DFT results

orthorhombic FeI2 in Pnnm, no. 58 by r2SCAN -> theoretical min. direct gap 1.03 eV
hexagonal Na3NbO4 in P63mc, no. 186 by r2SCAN -> theoretical min. direct gap 4.64 eV
rhombohedral K3Fe2Cl9 in R3m, no. 160 by r²SCAN+U+rVV10 -> theoretical min. direct gap 2.18 eV
antifluorite Li2Te in Fm-3m by HSE06 -> theoretical min. direct gap 4.04 eV